formula	symmetry	system	method	remark	result
HfO2/SiO2 (both amorphous) between (001)-oriented TiN electrodes with O added at an areal density of 1.7 nm⁻²	-	O atom (bonded to 2 Si at 1.66 to 1.68 Å and 1 Ti at 2.41 Å; 2.3 Å into the amorphous SiO2 from the electrode's outer plane) in a stack	LAK ΔSCF on r2SCAN geometries	atoms' shifts narrowly missed their lab check; one small model of the interface; the oxide's binding energies are probably too high	O 1s binding energy relative to the Fermi level, calibrated to one measured line 533.19 eV
freestanding nanosheet of polar Pmn2_1-phase HfO2 with (011) faces and 5 cation layers	-	indexed on a 3.4 × 5.1 × 3.8 Å cell, with 2 H2O taken up on each face per 43 Å² cell, faces named by its polarization as cut	r2SCAN+rVV10	not checked against measurements; the film left that phase as it relaxed, and what it became depends on the search	excess stress per surface in the direction of the 6.81 Å cell edge (positive values tensile) 4.73 N/m; excess stress per surface transverse to the 6.81 Å cell edge (positive values tensile) -2.27 N/m; abs. excess shear stress (per face, along the 6.81 Å cell axis) 1.30 N/m
α-quartz SiO2	P3221	Al on Si's site next to a vacancy of O, charge 0, spin 1/2, about C1 symmetry, nucleus: O with 1 Si at 1.59 Å and 1 Al at 1.67 Å, 3.9 Å from the atom with the most spin	HSE	this charge is never the stable one	site-projected net spin of p character (PAW sphere) 0.015 electrons
free-standing (001) slab of polar orthorhombic (Pca21) ZrO2 with 4 cation layers	-	polar axis c, in-plane lattice relaxed, with areas as cut, bare, faces named by its polarization as cut	r2SCAN+rVV10	not checked against measurements	E_rel of the parent crystal (reference: bulk monoclinic P21/c) 34.8 meV per cation
clean (0001) surface of ruthenium	-	S atom (bonded to H and C, and to 2 Ru of the surface) of intact adsorbed HexSH, coverage 0.99 per nm²	r2SCAN+rVV10	at best metastable, as a reacted form is lower	S-H bond distance 1.36 Å; S-C bond distance 1.85 Å; shortest S–Ru bond length to the surface 2.30 Å; longest S–Ru bond length to the surface 2.34 Å; z coordinate relative to the highest non-hydrogen atom of the slab without adsorbate 1.9 Å
β-Si3N4(0001) surface with 6.0 NH2/nm² and 6.0 NH/nm²	-	reaction N-H* + ZrCp(NMe2)3 → N-Zr(C5H5)(NMe2)2* + HNMe2 (first ligand exchange), 1.50 nm² cell	HSE06-D3(BJ)//r2SCAN+rVV10	not checked against measurements; includes a rearrangement after desorption	energy cost of desorbing the gaseous product from the surface -0.46 eV
amorphous InGaZnO4	-	O atom (bonded to 2 In and 1 Ga; 3.32 Å from the defect) at interstitial H (charge +1; as a hydroxyl; nearest metals In at 2.4 Å, In at 2.6 Å, Ga at 2.9 Å, In at 3.0 Å and Ga at 3.1 Å)	LAK on r2SCAN geometries	such values missed their lab check; a learned potential made the glass	oxygen-17 quadrupolar coupling C_Q 4.20 MHz
gaseous Mo(cod)(CO)2	-	name: dicarbonyl(1,5-cyclooctadiene)molybdenum	ωB97X-D3(BJ)	-	shortest Mo–C bond length (central atom to ligand) 1.933 Å; longest centre–ligand distance r_max(Mo–C) 2.355 Å; angle C-Mo-C 85 °; smallest C-Mo-cod angle 95 degrees; largest C-Mo-cod angle 137 degrees
gas-phase DEA reaction ClF5 + e⁻ → ClF4 + F⁻	-	-	CCSD(T)//ωB97X-D3(BJ)	not checked against measurements	thermodynamic threshold energy at 0 K -1.58 eV
bare GaP(110) slab	-	recoil ejection of P from the surface, kick along the outward normal to the P atom, which has 3 P-Ga bonds to the surface and lies 0.01 Å below the highest atom, 1.25 nm² cell at 0 K, one trajectory after a recoil of 8.15 eV	r2SCAN molecular dynamics	-	height of the P atom above its initial position at 88.89 fs 3.50 Å
non-crystalline In-Zn oxide of metal composition In:Zn = 1:3	-	O atom (neighbours Zn at 1.98 Å (which has 4 O), Zn at 2.06 Å (5 O), Zn at 2.08 Å (4 O), In at 2.36 Å (4 O); 2.64 Å from the defect) at an O vacancy (charge +1; the missing O was bonded to 1 In and 3 Zn; nearest metals In at 1.9 Å, Zn at 2.0 Å, Zn at 2.1 Å, Zn at 2.3 Å and Zn at 3.4 Å)	r²SCAN	not checked against measurements; a learned potential made the glass; it may ionize in a larger cell; this form is never the stable one in HSE06	Fermi contact coupling A_iso of ¹⁷O -58.9 MHz; smallest-magnitude principal value of the ¹⁷O hyperfine tensor -47.0 MHz; ¹⁷O HFC tensor principal value of intermediate magnitude -47.3 MHz; largest-magnitude ¹⁷O A-tensor principal component -82.5 MHz
Si nitride Si-N scission by HF (Si(OH)2F-NHSiH3 cluster, aqueous phase)	-	3 further explicit waters, etchant at 1 mol/L, associative path	PBE0-D3(BJ)/SMD//B3LYP-D4	this method missed its lab check; ωB97M-V's Si-N barriers are far below those from measured etch rates	Δ‡G at 25 °C (greatest increase from the reactants or any preceding local minimum) 41.6 kJ mol⁻¹; log10(k_Eyring/s⁻¹) per bond at 25 °C with 1 mol/L etchant 5.5